At the HSE06@PBE level, K2Ag2SeTe [P4mm] (+2.4% uniaxial strain along [001], other dimensions held) shows a calculated band gap of 1.3 eV. According to rev-vdW-DF2, WSTe [Pm] (under biaxial strain of +1% in the (001) plane) has an average volume per atom of 22 Å3/atom. According to PBEsol, ScGaO3 [R32] (in the InGaO3 lattice) has an average electron effective mass of 0.40 mₑ. According to rSCAN, W2Mo3 [R-3m] (pressure: 10 GPa) has an average volume per atom of 16 Å3/atom. At the PBE level, a 2D sheet of BiIn3Se2Te4 (remark: without LO-TO splitting) shows an ω_max(Γ) of 190 cm^-1. According to HSE06@PBE, a 2D sheet of MoO3 (isotropic in-plane strain of +0.75%) has a calculated minimum direct band gap of 4.294 eV. According to r²SCAN, Cu2SnS3 [Cc] (+1.6% biaxial strain in the (100) plane) has an E_strain of 4.108 meV per atom and an average in-plane stress (tensile positive) of 2.185 GPa. At the rev-vdW-DF2 level, Mo3Se4Te2 [P-3m1] shows a ΔEf of -0.3 eV/atom. At the PBE level, HfSi2N4 [Cc] (remark: doubtful) shows a harmonic mean of the directional hole effective masses of 2.643 mₑ. At the LDA level, Pt3LiPd [P2/m] shows a D(E) averaged from about 0.4 eV below to about 0.4 eV above EF of 0.827 states/eV per atom. At the optB88-vdW level, InBGaAl2As5 [R3m] (remark: doubtful: it includes the strain energy of another functional's geometry) shows a ΔEf of -0.2 eV/atom. According to PBEsol, PtCo2NiSi8 [C2/m] has an average volume per atom of 13 Å3/atom. At the SevenNet-l3i5 (machine-learned potential) level, RuCoSi2 [P4/mmm] (under biaxial strain of +3% in the (001) plane) shows an E_strain of 9.927 meV per atom and an average in-plane stress (tensile positive) of 5.438 GPa. At the GFN1-xTB (tight binding) level, InGaN2 [Cm] (-1.2% biaxial strain in the (010) plane) shows an average volume per atom of 15 Å3/atom. According to MACE-MPA-0 (machine-learned potential), IrPtO4 [Pmmm] (under biaxial strain of -1.5% in the (001) plane) has an average volume per atom of 11 Å3/atom. According to MACE-MPA-0 (machine-learned potential), RuRhAl2 [P4/mmm] has a ΔEf of -0.9 eV/atom.